At the HSE06+D3(BJ) level, a nanosheet of Sb₂S₂Te (R3m, #160) (layer count 1) (remark: doubtful) shows an ionisation energy of 5.3 eV.
At the BEEF-vdW level, the ZnCaGe(112̄0) surface (P6₃/mmc, #194) (8.5 Å thick film) shows an ionisation energy of 3.8 eV.
At the DFT (PBEsol) level, the zinc-blende ZnPo(110) surface (15.5 Å thick film) shows an ionisation energy of 4.7 eV.
According to v2-sregTM, a nanosheet of ordered Hf₀.₄Zr₀.₆Se₁.₄Te₀.₆ (Cm, #8) (2-layer stack) has an ionisation energy of 5.1 eV.
According to LAK, the B-tantala(001) surface (13.4 Å thick film) has an ionisation energy of 8.8 eV.
According to SG4, the CdZn₂Te₃(100) surface (Cmc2₁, #36) (6.6 Å thick film) has an ionisation energy of 5.5 eV.
According to SG4, the HgK₂Te₂(010) surface (C2/m, #12) (7.0 Å thick film) has an ionisation energy of 4.7 eV.
According to DFT (PBEsol), the Zn₂SrCs₂S₄(010) surface (C2/m, #12) (6.1 Å thick film) has an ionisation energy of 3.5 eV.
According to r2SCAN meta-GGA, the CdBe₂Se₃(010) surface (Fdd2, #43) (11.6 Å thick film) has an ionisation energy of 6.0 eV.
According to N12, the (100) surface of Mg2CdZn2Se5 (Imm2) (8.2 Å film) has an ionisation energy of 5.7 eV.
At the HSE06 hybrid DFT level, the (101̄0) surface plane of cobalt antimonate (CoSb₂O₆) (P3̄1m, #162) (9.0 Å thick film) (remark: not the ground state) shows an ionisation energy of 8.2 eV.
At the DFT (PBEsol) level, the (010) surface of SrAuSbSe3 (P21/m) (6.0 Å film) shows an ionisation energy of 4.7 eV.
According to HSE12s, the (001) surface of ZnSb2 (P43212) (10.5 Å film) has an ionisation energy of 4.8 eV.
According to r2SCAN+rVV10, the (101) surface of HfGeO4 (I41/a) (4.4 Å film) has an ionisation energy of 7.3 eV.
According to DFT-LDA, a sheet of Na2HfI6 (R-3) (2 layers) has an ionisation energy of 6.7 eV.
At the DFT-LDA level, the m-hafnia(110) surface (3.6 Å thick film) shows an ionisation energy of 6.9 eV.
At the revTPSS level, the (110) surface of SrV2O6 (C2/m) (13.4 Å film) shows an ionisation energy of 6.6 eV.
According to DFT (PBEsol), the (001) surface of LuPO4 (I41/a) (5.5 Å film) has an ionisation energy of 7.3 eV.
At the r2SCAN meta-GGA level, the BaHAt(100) surface (P4/nmm, #129) (9.4 Å thick film) shows an ionisation energy of 4.8 eV.
At the r2SCAN meta-GGA level, the ordered In₀.₅Ga₀.₅P₀.₅As₀.₅(010) surface (Pmm2, #25) (18.3 Å thick film) shows an ionisation energy of 5.1 eV.
At the BLYP+D3(BJ) level, the ordered In₀.₂₅Ga₀.₅Al₀.₂₅P(112̄0) surface (P3m1, #156) (3.9 Å thick film) shows an ionisation energy of 5.3 eV.
According to DFT (PBEsol), the ZnHgBeTe₃(010) surface (Imm2, #44) (6.4 Å thick film) has an ionisation energy of 4.9 eV.
According to DFT (PBEsol), the RuPS(100) surface (P2₁/c, #14) (16.0 Å thick film) has an ionisation energy of 5.3 eV.
According to DFT (PBEsol), the (101) surface of KGaPo2 (I4/mcm) (8.2 Å film) has an ionisation energy of 4.4 eV.